Simulation summary

MACE-MPA-0 (machine-learned potential) run on MnRh2Ga in Fm-3m, +1.5% strain along [001], no Poisson relaxation finished: lowest optical phonon frequency at Γ (imaginary shown as negative) = 174.5 cm⁻¹
DFT (PBEsol) run on anatase HfO2 in I4_1/amd finished: lowest optical phonon frequency at Γ (imaginary shown as negative) = 116.5 cm⁻¹, mean κ_lat (T = 300 K) = 17.20 W/m-K, phonon thermal conductivity perpendicular to the c-axis at 300 K = 21.20 W/m-K, c-axis phonon thermal conductivity κph at T = 300 K = 9.190 W/m-K, κl,avg (300 K, no isotope scattering) = 17.27 W/m-K [measured: HfO2 (phase not stated): thermal conductivity = 1.14 W/(m K) (298 to 698 K), thermal conductivity = 1.7 W/(m K) (typical insulator ceramic), thermal conductivity = 1.1 W/(m K) (298 K)]
DFT-LDA run on AsSeCl in P21/m finished: lowest optical phonon frequency at Γ (imaginary shown as negative) = 68.95 cm⁻¹
HSE06 hybrid DFT run on CsPbI3 in Cmcm finished: lowest optical phonon frequency at Γ (imaginary shown as negative) = 21.20 cm⁻¹
EAM (force field) run on MgTiPtPd in F-43m finished: lowest optical phonon frequency at Γ (imaginary shown as negative) = 115.4 cm⁻¹
r2SCAN meta-GGA run on YScV2O8 in I-4, +1.5% biaxial (001) strain at constant perpendicular cell length finished: lowest optical phonon frequency at Γ (imaginary shown as negative) = 146.8 cm⁻¹, one-third of the trace of the high-frequency dielectric tensor = 5.021, long-wavelength refractive index n∞ averaged over polarisation directions = 2.241, signed birefringence (nε − nω) = -0.129
r2SCAN meta-GGA run on CoTe5 in P2/m, at 3 GPa finished: lowest optical phonon frequency at Γ (imaginary shown as negative) = -42.19 cm⁻¹
DFT (PBEsol) run on In2Al2As3Sb in Amm2 finished: lowest optical phonon frequency at Γ (imaginary shown as negative) = 34.44 cm⁻¹, mean κ_lat (T = 300 K) = 13.45 W/m-K, κl,avg (300 K, no isotope scattering) = 13.50 W/m-K